DFT results

Compound, System, Theory, Remark, Vertical optical transition energy for hole ionization at q = +1 [eV]
baddeleyite-type hafnium(IV) oxide, "Sr on the Hf site (Sr(Hf)), net spin 1 μB at charge +1 and 0 μB at charge 0, in a metastable form at charge 0", HISS, the host also self-traps holes; such values missed their lab check, 2.67